With PBEsol, we obtain for BaMgF4 (Cmc21) (remark: of the electrons alone, at long wavelengths) a refractive index n of 1.53 and a birefringence magnitude of 0.0329. Experiment gives it a refractive index of 1.448 (single crystal, at 644.025 nm, least principal value, 295 K).

With BLYP, we obtain for orthorhombic samarium aluminate (Pnma) (remark: of the electrons alone, at long wavelengths) a refractive index n of 2.06 and a birefringence magnitude of 0.0386.